DFT results

Fm-3m LaS(100) on Ia-3 Lu2O3(110) by r²SCAN+rVV10 with HSE06 band edges (remark: this method failed a lab check: a barrier's change between two metals on one substrate) -> electron Schottky barrier 1.16 eV, hole Schottky barrier 4.55 eV
film of fcc Cu(100) on orthorhombic ZrTe₅(010) by r²SCAN+rVV10 -> interface separation energy 0.940 J m-2, shortest interatomic distance across the interface 2.41 Å, contact potential 0.108 eV